According to rev-vdW-DF2, the reaction Ru(dmbd)(CO)3* + O* → Ru(CH3C(CH)C(CH2)CH3)(CO)3* + OH* on Ru(0001) precovered with 5.0 O per nm² (1.59 nm² cell, dmbd: 2,3-dimethylbutadiene) has a C-H bond length in the transition state (breaking bond) of 1.37 angstrom, a hydrogen-oxygen distance in the activated complex (bond being formed) of 1.28 angstrom, a magnitude of the imaginary vibrational wavenumber at the saddle point, slab kept rigid of 1435 cm-1, a q_ads(TS), net Bader charge of -1.27 e and a zero-point energy correction to the forward activation energy of -0.15 eV.